formula & space group & case & experimental value & theory & remark & result \\
\hline
MoRuN$_2$ & Cmc2$_1$ & +1% (001) biaxial strain & - & GGA-PBE & - & volume 10 Å³ per atom \\
MgSc$_2$V$_2$Cd & Cmmm & +2.4% (001) biaxial strain & - & GGA-PBEsol & doubtful & density of states within about 0.2 eV of the Fermi level 0.596 states/eV per atom \\
ordered Ge$_{0.25}$Si$_{0.75}$ & Fmm2 & +1% (100) biaxial strain & - & PW91 & doubtful: the gap is so narrow that the bands may be crossed or inverted & calculated smallest direct gap 0.618 eV \\
Zr3Ta3Ga4 & Amm2 & -0.8% biaxial strain in the (001) plane & - & PET-OMat-S (machine-learned potential) & - & energy relative to the unstrained cell 2.042 meV/atom; mean in-plane stress, positive in tension -2.268 GPa \\
ferroelectric LiNbO$_3$ & R3c & - & a = 5.148, c = 13.863 Å (hexagonal axes), density = 4.644 g/cm³ (trigonal, 293 K) & GGA-PBEsol & - & lattice constant a 5.133 Å; lattice constant c 13.81 Å; density 4.673 g/cm³; mean distance to the nearest neighbour 1.917 Å; shortest distance from O to its first shell of neighbours 1.884 Å; longest distance from O to its first shell of neighbours 2.238 Å \\
InLi$_7$O$_4$ & Pmmm & - & - & GGA-PBE & - & formation energy -1.4 eV per atom \\
BiSbTe$_3$ & - & 2D sheet, strained +1% along both in-plane axes & - & PBEsol+D3(BJ) & - & electron affinity 4.3 eV \\
B2 AlPt & Pm$\bar{3}$m & - & AlPt (P213): density = 12.8 g/cm³ (X-ray) & GGA-PBEsol & - & density 12.81 g/cm³; mean distance to the nearest neighbour 2.654 Å; lattice constant a 3.065 Å; mean distance from the Al site to its 8 nearest neighbours 2.654 Å \\
21R-SiC & R3m & -3% uniaxial strain along [1-100] & unstrained SiC (21R, R3m): band gap = 2.86 eV (exciton energy gap, at 4.2 or 6 K) & GGA-PBE & - & calculated band gap 1.4 eV \\
In$_2$YAlN$_4$ & I$\bar{4}$ & - & - & MACE-MPA-0 (machine-learned potential) & - & elastic constant C44 64.16 GPa; Poisson's ratio (Hill average) 0.331; longitudinal speed of sound in a polycrystal 5.837 km/s; transverse speed of sound in a polycrystal 2.932 km/s; elastic Debye temperature 396.2 K \\
fcc Ag & - & - & - & SCAN & - & mean Fermi velocity 14.75 10⁵ m/s \\
BiS$_2$ & Pa$\bar{3}$ & - & - & LDA & doubtful: it includes the strain energy of another functional's geometry & energy relative to the C2/m structure 290.1 meV/atom \\
TiPt$_3$Si$_3$Ge & Pm & +2% strain applied along the [010] axis & - & revTPSS & - & density of states within about 0.2 eV of the Fermi level 0.538 states/eV per atom \\
In3GaS4 & - & sheet, -1% biaxial strain in its plane & - & r²SCAN & doubtful & ionization energy 6.8 eV \\
Nb3C2 & P63/mmc & - & - & GGA-PBEsol & - & density 7.676 g/cm³; mean distance to the nearest neighbour 2.160 Å; lattice constant a 3.132 Å; lattice constant c 15.42 Å; mean distance from the Nb site to its first shell of neighbours 2.192 Å \\
ZnCl$_2$ & R$\bar{3}$m & - & - & LDA & - & electron effective mass 0.34 electron masses \\